optB88-vdW//PBE0-D3(BJ) run on gas-phase reaction cyclo[C(CH2CH3)(SiI3)CHCHCHCH] → cyclo[C(CH2CH3)(SiI2)CHCHCHCH] + I (remark: not checked against measurements) finished: molar enthalpy of reaction at 298 K = 266.8 kJ mol⁻¹
ωB97M-V/SMD//B3LYP-D4 run on the first intermediate in the aqueous cleavage of the Hf-O bond of Hf(OH)3-OAl(OH)2(H2O) (a cluster model of doped or mixed HfO2) by H2O2 (keeping its O-O bond), 3 further explicit waters, etchant at 1 mol/L, a path on which the metal first binds the new group; at this point: with the bond whole and a new group other than water on the metal finished: WBI of the Hf–O bond to the leaving group = 0.41, partial charge on the central Hf from IAO population analysis = 1.75 e, leaving O atom charge (IAO) = -0.86 e
RPBE//rev-vdW-DF2 run on reaction cod* → cyclo[CCH2CH2CHCHCH2CH2CH]* + H* on Ir(111), cod: 1,5-cyclooctadiene finished: activation energy (Ea) relative to the adsorbed reactant state = 0.22 eV, transition-state level on the energy profile, with the gas-phase reactant as zero = 0.27 eV
transition-state theory on PBEsol with r2SCAN+rVV10's prefactor run on single H atom adsorbed on W(110) (remark: the same calculation in r2SCAN+rVV10 missed its lab check on barriers) finished: Γ_hop per path in the easiest direction at 25 °C = 3.4e+11 s⁻¹
HSE06 (partly with r2SCAN force constants) + T-matrix and Boltzmann transport run on 3C-silicon carbide (F-43m), Pt on the C site (PtC), charge +2, no free-carrier scattering, 1e20 defects/cm³ (remark: the same calculation in r2SCAN missed its lab check on dopants that give free carriers; the defect's scattering is probably a little low; from a small supercell, whose images affect the defect strongly) finished: avg. phonon-defect scattering rate (ΔIFC only, f = 2 THz) = 0.13 ns⁻¹, avg. phonon-defect scattering rate (ΔIFC only, f = 3 THz) = 0.76 ns⁻¹, avg. phonon-defect scattering rate (ΔIFC only, f = 4 THz) = 4.0 ns⁻¹, avg. phonon-defect scattering rate (ΔIFC only, f = 6 THz) = 200 ns⁻¹, avg. phonon-defect scattering rate (ΔIFC only, f = 8 THz) = 100 ns⁻¹, avg. phonon-defect scattering rate (ΔIFC only, f = 12 THz) = 91 ns⁻¹
ωB97M-V with measured sublimation enthalpies and rev-vdW-DF2's formation energy of the solid run on reaction 2 Ru(dmbd)(CO)3(g) + 9 SiH2Cl2(g) → Ru2Si3(s) + 6 SiHCl3(g) + 4 CH3CCH(g) + 6 CO(g) + 8 H2(g), dmbd: 2,3-dimethylbutadiene (remark: this method missed its lab check) finished: enthalpy of reaction at 298 K = 5.96 eV
rev-vdW-DF2 run on AlCl2F adsorbed on the Al-terminated Al3Ta(110) surface (remark: this method missed its lab check on binding energies) finished: adsorption free energy in the harmonic approximation at 200 °C and 10 Pa = -1.07 eV, adsorption free energy in the harmonic approximation at 300 °C and 10 Pa = -0.81 eV, adsorption free energy in the harmonic approximation at 400 °C and 10 Pa = -0.55 eV
r2SCAN+rVV10 run on pseudomorphic Os film on Cu(111), 2 monolayers finished: surface work function = 5.22 eV, d_min(first layer–Cu_sub) = 2.67 Å, net atomic charge from Bader analysis, per first-layer atom = -0.02 e, absolute Hirshfeld spin moment per atom of the top layer = 0.00 μB, d-band center (εd) of the topmost layer relative to EF = -2.31 eV
r2SCAN+rVV10 run on AlMe2Cl adsorbed on GaAs(110), with one OH on each top Ga and one H on each top As, coverage 0.74 per nm², intact (remark: not checked against measurements; the surface is metastable, as it has a lower form; at best metastable, as a reacted form is lower in r2SCAN+rVV10) finished: adsorption energy with respect to 1/2 (AlMe2Cl)2(g) = -1.23 eV
rev-vdW-DF2 run on CH3CHCH2(ads) → CH3CHCH(ads) + H(ads) on the Ru(10-11) surface finished: breaking C-H bond distance at the TS = 1.53 Å, ν‡ (magnitude of the imaginary frequency, fixed slab) = 896 cm-1, net atomic Bader charges summed over the adsorbate in the transition state = -0.43 e, zero-point vibrational energy correction to the forward reaction barrier = -0.14 eV
HSE06 run on zinc-blende gallium phosphide (F-43m), Hf on the Ga site (HfGa) (remark: this method missed its lab check) finished: most positive stable charge state = 1 e, lowest stable charge state = -1 e
r2SCAN+rVV10 run on W(CO)6 on Mo(110) with one threefold-hollow O per two surface Mo atoms in a (2×1) arrangement, coverage 0.89 per nm², intact (remark: at best metastable, as a reacted form is lower in r2SCAN+rVV10) finished: substrate deformation energy E_def,sub = 0.55 eV, E_def(adsorbate) = 2.29 eV, interaction energy of adsorbate and substrate frozen in their adsorbed geometries = -3.75 eV, adsorption energy contribution from nonlocal vdW correlation = -0.90 eV
r2SCAN+rVV10 run on single Cu atom adsorbed on Au(111) (remark: this method missed its lab check on barriers) finished: Ea for hopping along the fast-diffusion direction = 0.123 eV
r2SCAN run on diamond cubic silicon, Fe in an interstitial position next to a B substitutional (Fe_{i}–B_{Si}), in its lowest form at each charge finished: minimum eigenvalue of the elastic dipole tensor P(q = +1), electron chemical potential at the VBM (positive for a defect that expands the host) = -9.4 eV, second-largest principal value of the elastic dipole tensor Pij at q = +1 with the Fermi level at the valence band edge (positive sign for expansion) = -6.8 eV, largest principal value of the elastic dipole tensor in charge state +1 with the Fermi level at the VBM (positive for lattice expansion) = -5.2 eV
LDA run on ZrO2 in the polar orthorhombic Pca2_1 structure with Al replacing 6.25% of the cations and O vacancies on 1.56% (compensating) and 3.12% (uncompensated) of the O sites, stress-free, one quasi-random Zr30Al2O61 cell (remark: not checked against measurements) finished: a-axis length = 5.182 Å, b-axis lattice parameter = 4.991 Å, lattice constant c = 4.994 Å
HSE06 ΔSCF on r2SCAN geometries run on CuAu-I ordered InGaAs2 (P-4m2), vacancy of As, In and Ga in alternate (001) planes (the real alloy is mostly random), charge +1, atom: As with 2 Ga at 2.41 to 2.50 Å and 2 In at 2.64 to 2.67 Å, 4.0 Å from the defect (remark: such values missed their lab check; one k-point can split like atoms by about 0.3 eV) finished: As 3d binding energy shift with respect to the pristine bulk = 0.40 eV